First-principles data

When a near-interface N dangling bond back-bonded to two Ga and one Al for Si₃N₄ on polar Al₀.₂₅Ga₀.₇₅N faces (1.0 Å into the Al0.25Ga0.75N from interface 2, the N face, (000-1), of Al0.25Ga0.75N against Si3N4, total charge 0, reaction: N-H + H′2 → N-H′ + HH′) is calculated with HISS (remark: one path at one site in one model; an end point may not be fully relaxed; more than one step, with one saddle converged; not checked against measurements), the saddle-point energy measured from the neutral passivated site and a gas-phase H₂ molecule at infinite separation is 2.49 eV. We ran HSE06 hybrid DFT on a Ga dangling bond with two As and one O back-bond near the Al₂O₃/Ga-terminated GaAs(001) interface (0.8 Å into the GaAs from interface 1, the upper cation-terminated (001) face of GaAs against Al2O3, total charge 0, reaction: Ga-H + H′2 → Ga-H′ + HH′) (remark: one path at one site in one model; a doubtful saddle; no saddle lies above both ends; not checked against measurements) and found that its saddle-point energy measured from the neutral passivated site and a gas-phase H₂ molecule at infinite separation is 1.66 eV. When an N dangling bond (backed by two Si) near the interface of Si4O5N2 on Si(001) (4.6 Å into the amorphous Si4O5N2 from interface 2, total charge 0, reaction: N-H + H′2 → N-H′ + HH′) is calculated with r2SCAN+rVV10 (remark: one path at one site in one model; not checked against measurements), the saddle-point energy measured from the neutral passivated site and a gas-phase H₂ molecule at infinite separation is 3.02 eV and the energy of the final state with respect to the neutral passivated site alone and a free H₂ molecule is -0.04 eV. When a Ga dangling bond (backed by three N) near the interface of SiO2 on the polar faces of GaN (0.7 Å into the GaN from interface 1, the Ga face, (0001), of GaN against SiO2, total charge 0, reaction: Ga-H + H′2 → Ga-H′ + HH′) is calculated with HISS (remark: one path at one site in one model; an end point may not be fully relaxed; more than one step, with one saddle converged; not checked against measurements), the saddle-point energy measured from the neutral passivated site and a gas-phase H₂ molecule at infinite separation is 1.25 eV. When an O dangling bond (backed by one Hf) near the interface of amorphous HfO2 on monolayer WSe2 (1.2 Å into the amorphous HfO2 from interface 1, total charge 0, reaction: O-H + H′2 → O-H′ + HH′) is calculated with HSE06+D3(BJ) (remark: one path at one site in one model; more than one step, with one saddle converged; not checked against measurements), the saddle-point energy measured from the neutral passivated site and a gas-phase H₂ molecule at infinite separation is 0.58 eV. When an N dangling bond (backed by two Si) near the interface of Si3N4 on the polar faces of GaN (2.4 Å into the amorphous Si3N4 from interface 2, the N face, (000-1), of GaN against Si3N4, total charge 0, reaction: N-H + H′2 → N-H′ + HH′) is calculated with RPBE (remark: one path at one site in one model; an end point may not be fully relaxed; more than one step, with one saddle converged; not checked against measurements), the saddle-point energy measured from the neutral passivated site and a gas-phase H₂ molecule at infinite separation is 1.93 eV. We ran r2SCAN+rVV10 on Ge dangling bond back-bonded to two Ge and one O near the GeO₂/Ge(001) interface (0.9 Å into the Ge from interface 1, total charge 0, reaction: Ge-H + H′2 → Ge-H′ + HH′) (remark: one path at one site in one model; an end point may not be fully relaxed; more than one step, with one saddle converged; not checked against measurements) and found that its saddle-point energy measured from the neutral passivated site and a gas-phase H₂ molecule at infinite separation is 2.72 eV. When Si dangling bond back-bonded to two Si and one O near the interface of the HfO₂/SiO₂/Si(001) stack (0.5 Å into the Si from interface 4, the lower (001) face of Si against SiO2, total charge 0, reaction: Si-H + H′2 → Si-H′ + HH′) is calculated with r2SCAN+rVV10 (remark: one path at one site in one model; the same calculation in HSE06 missed its lab check), the saddle-point energy measured from the neutral passivated site and a gas-phase H₂ molecule at infinite separation is 2.02 eV and the energy of the final state with respect to the neutral passivated site alone and a free H₂ molecule is -0.27 eV.